Computed values

- orthorhombic Co2Mg3Y2 in Cmmm, No. 65, (100) surface plane, 9.3-Å-thick slab: HISS calculated band gap 0.0 eV
- trigonal As2LaLi3 in P-3m1, No. 164, (10-10) surface plane, 14.9-Å-thick slab: PET-OMat-S (machine-learned potential) surface energy 1.0 J/m2
- monoclinic Hg2Te3Zn in Cc, No. 9: DFT (PBEsol) lowest optical phonon at the zone centre (negative if imaginary) 22.43 cm⁻¹
- rhombohedral Ca2LaO6Ta in R-3, No. 148, Ta-site Mo (Mo_Ta), sublattice concentration 1/7: DFT (PBEsol) substitution energy 4.0 eV
- rhombohedral C5Si2TiW2 in R3m, No. 160: HSE12s density of states within about 0.4 eV of the Fermi level 0.293 states/eV per atom
- tetragonal In3PtY4 in P4/mmm, No. 123, Pt-site Pd (Pd_Pt), sublattice concentration 1/4: DFT (r2SCAN) substitution energy 0.7 eV
- cubic BiCu6O8 in Fm-3m, No. 225, neutral O vacancy (V_O), simulation box of 30 atoms: DFT (PBEsol) density of states within about 0.4 eV of the Fermi level 0.556 states/eV per atom
- Hf6PtSe2 in P-62m, (10-10) surface, 12.8 Å film: SCAN+rVV10 density of states within about 0.2 eV of the Fermi level 0.691 states/eV per atom
- orthorhombic Fr2S2Te in Cmc21, No. 36, (110) surface plane, 12.8-Å-thick slab: hybrid DFT (HSE06) surface energy 0.1 J/m2
- rhombohedral Mo4VW8 in R-3m, No. 166, (10-11) surface plane, 11.4-Å-thick slab: DFT (r2SCAN) mean distance to the nearest neighbour 2.615 Å, distance between the film's outermost nuclei 10.72 Å, shortest distance between two atoms 2.477 Å
- tetragonal Ag2KPSe4 in I-42m, No. 121: HISS mean electron mass 0.20 m_e
- monoclinic CaCs2SSe3Zn2 in Cm, No. 8: vdW-DF-C09 volume 27 Å³/atom